MoVTe4 in P-3m1, #164 by r2SCAN => maximum spin magnetic moment on a single atom 1.245 μB
Ba2FeNbO6 in P4/mmm, #123, tantalum at the niobium position, sublattice concentration 1/4 by HSE06 (remark: not the ground state; doubtful: it includes the strain energy of another functional's geometry) => energy of substitution -0.61 eV
CoPt3 in I4/mmm, Fe substituting for Co, 1 in 8 by r2SCAN => energy of substitution -0.60 eV
FeIr2Zn in P4/mmm, #123, nickel at the iridium position, sublattice concentration 1/16 by PBEsol => lattice parameter a 2.707 Å, lattice constant c 7.096 Å, ⟨d⟩ from the doped site to its 12 NNs 2.618 Å, change in cell volume per atom -0.778 %